r2SCAN predicts that a (110)-oriented FeAu₃ surface [P4/mmm, tetragonal] has an E_vac − EF of 4.69 eV.
r2SCAN predicts that a (113)-oriented Pt₄Si surface [P4/nmm, tetragonal] has an E_vac − EF of 5.49 eV.